Crystal  Symmetry  Case  Functional  Remark  Result
WNbS₃Se  P3m1, trigonal  biaxially strained by -1% in the (0001) plane  GFN1-xTB (tight binding)  -  volume 17 Å³ per atom
Mg2CuGeO4  Cm  -0.75% uniaxial strain along [001]  r2SCAN+rVV10  -  density of states within about 0.2 eV of the Fermi level 0.307 states/eV per atom
Zn2SSe  P-4m2  +0.5% biaxial strain in the (001) plane  GGA-PBEsol  -  hole mass (harmonic mean over directions) 0.267 m_e
VCa₂N₃  C2/c, monoclinic  P = 2 GPa  GGA-PBEsol  -  lowest optical phonon at the zone centre (negative if imaginary) 78.63 cm⁻¹; mean electronic relative permittivity 7.123; long-wavelength refractive index (mean over directions) 2.669
HfZr2TiSi8  Amm2  -  PET-OMAD-S (machine-learned potential)  without LO-TO splitting  highest zone-center phonon frequency 453 cm⁻¹
HfO₂  -  sheet  GGA-PBE  -  mean electron effective mass 1.47 electron masses
SnZn₂SiO₆  R3, rhombohedral  biaxially strained by +2.4% in the (0001) plane  GGA-PBE  -  mean electron effective mass 0.23 electron masses
PtSnS₄  -  sheet  DFT-LDA  -  electron affinity 5.1 eV
Ru₄NbMoTi₂  Pmmm, orthorhombic  biaxially strained by -2.4% in the (100) plane  WC  -  density of states within about 0.2 eV of the Fermi level 0.856 states/eV per atom
InSc₂  P6₃/mmc, hexagonal  -  vdW-DF-cx  -  density of states within about 0.2 eV of the Fermi level 1.345 states/eV per atom
AlGaTi₆C₂  P4/mmm, tetragonal  -  GGA-PBEsol  -  density of states within about 0.2 eV of the Fermi level 0.586 states/eV per atom
RbN₂  I4/mmm, tetragonal  -  DFT-LDA  without LO-TO splitting  highest zone-center phonon frequency 1952 cm⁻¹
CaBaF₄  R3̄m, rhombohedral  -  revPBE+D3(BJ)  -  bulk modulus 59 GPa
Hf₂FeLiO₆  Pmm2, orthorhombic  P = 8 GPa  DFT-LDA  -  net magnetic moment 0.5 μB per atom
Co₃Li₄OF₈  Cm, monoclinic  biaxially strained by +2% in the (100) plane  WC  -  net magnetic moment 0.6 μB per atom
Sb4Te3Se3  Cm  -0.75% biaxial strain in the (001) plane  DFT-LDA  -  energy relative to the unstrained cell 0.717 meV/atom; mean in-plane stress, positive in tension -0.512 GPa
Ag₇InO₄  R3̄m, rhombohedral  -  r²SCAN  -  density 7.091 g/cm³; mean distance to the nearest neighbour 2.100 Å; lattice constant a 6.283 Å; lattice constant c 19.19 Å; mean distance from the In site to its 2 nearest neighbours 2.215 Å
Sn₄NiHo  Cmmm, orthorhombic  -  GGA-PBE  -  formation energy -0.3 eV per atom
AlInPAs  Pmm2, orthorhombic  -  GGA-PBEsol  -  lattice constant a 4.078 Å; lattice constant b 4.086 Å; lattice constant c 17.32 Å; density 4.275 g/cm³; mean distance to the nearest neighbour 2.486 Å
Ga₂NP  P3̄m1, trigonal  -  rVV10  -  density of states within about 0.2 eV of the Fermi level 0.275 states/eV per atom
MgSr₂BaGe₂O₈  P3̄m1, trigonal  -  SevenNet-0+D3(BJ) (machine-learned potential)  -  bulk modulus 95 GPa
Cu₂Ag₃Co  P4mm, tetragonal  P = 3 GPa  GGA-PBE  -  net magnetic moment 0.3 μB per atom
Mo₂S₃Se  P3̄m1, trigonal  -  r²SCAN  doubtful: it includes the strain energy of another functional's geometry  energy relative to the P3m1 order 0.702 meV/atom
Cd4SbB3O10  Cm  -  DFT-LDA  doubtful: it includes the strain energy of another functional's geometry  formation energy -1.8 eV per atom